According to WC+SOC, B2 AlRu in Pm-3m, cubic has a density of electronic states g(E) within roughly 0.2 eV on either side of the Fermi level of 0.741 states/eV per atom and an average Fermi velocity of 5.773 10⁵ m/s. At the r²SCAN level, Mo6IrAu in Pm-3 shows a density of electronic states g(E) within roughly 0.2 eV on either side of the Fermi level of 1.033 states/eV per atom. At the GGA-PBE level, a two-dimensional (2D) nanosheet of RhFeO₄ (on the lattice of FeCoO4) shows a density of electronic states g(E) within roughly 0.2 eV on either side of the Fermi level of 0.586 states/eV per atom, a degree of spin polarisation around E_F of -54.49 % and a largest local spin magnetic moment μ_spin of 2.021 Bohr magnetons. According to WC, In₃PdNi₂ in Cmmm, orthorhombic has a density of electronic states g(E) within roughly 0.2 eV on either side of the Fermi level of 0.501 states/eV per atom. According to r²SCAN, WTaSe2Te2 in P-6m2 has a density of electronic states g(E) within roughly 0.2 eV on either side of the Fermi level of 0.498 states/eV per atom. According to GGA-PBE, Pb₂Os₃Y in P6/mmm, hexagonal (at 3 GPa) has a density of electronic states g(E) within roughly 0.2 eV on either side of the Fermi level of 1.415 states/eV per atom. At the GGA-PBEsol level, EuGe2-type CaSi₂ (-2.25% biaxial strain in the (11-20) plane, other dimensions held) shows a density of electronic states g(E) within roughly 0.2 eV on either side of the Fermi level of 0.203 states/eV per atom, an average Fermi velocity of 6.538 10⁵ m/s and a mean in-plane normal stress in the tension-positive convention of -3.602 GPa. At the r²SCAN level, K2NF in P-6m2 (at 5 GPa) shows a density of electronic states g(E) within roughly 0.2 eV on either side of the Fermi level of 0.641 states/eV per atom. At the GGA-PBE level, PbGe₇ in P3m1, trigonal shows a density of electronic states g(E) within roughly 0.2 eV on either side of the Fermi level of 0.121 states/eV per atom. According to GGA-PBE, InAlNAs in R3m (remark: doubtful) has a density of electronic states g(E) within roughly 0.2 eV on either side of the Fermi level of 0.264 states/eV per atom and an average Fermi velocity of 7.362 10⁵ m/s. According to GGA-PBE, TaNbAsP in Imm2 (+2% biaxial strain in the (001) plane) has a density of electronic states g(E) within roughly 0.2 eV on either side of the Fermi level of 0.176 states/eV per atom, an elastic strain energy of 13.71 meV per atom and a mean in-plane normal stress in the tension-positive convention of 6.530 GPa. At the GGA-PBEsol level, WC-type VN in P-6m2 (+3% uniaxial strain along [1-100], other dimensions held) shows a density of electronic states g(E) within roughly 0.2 eV on either side of the Fermi level of 0.170 states/eV per atom, an elastic strain energy of 14.54 meV per atom and a stress along the uniaxial loading direction (positive for tension) of 18.42 GPa. At the GGA-PBEsol level, SnSi₃Ge₄ in R3m, rhombohedral (-3.6% biaxial strain in the (10-10) plane) shows a density of electronic states g(E) within roughly 0.2 eV on either side of the Fermi level of 0.079 states/eV per atom, an elastic strain energy of 29.53 meV per atom and a mean in-plane normal stress in the tension-positive convention of -5.753 GPa. At the r²SCAN level, a two-dimensional (2D) nanosheet of HfTe₂ shows a density of electronic states g(E) within roughly 0.2 eV on either side of the Fermi level of 0.149 states/eV per atom. According to r²SCAN, Cu3AsSe4 in I-42m (-1.5% uniaxial strain along [100]) has a density of electronic states g(E) within roughly 0.2 eV on either side of the Fermi level of 0.251 states/eV per atom, an elastic strain energy of 0.722 meV per atom and a stress along the uniaxial loading direction (positive for tension) of -0.690 GPa. According to rev-vdW-DF2, TiWTe₄ in Cm, monoclinic has a density of electronic states g(E) within roughly 0.2 eV on either side of the Fermi level of 0.646 states/eV per atom.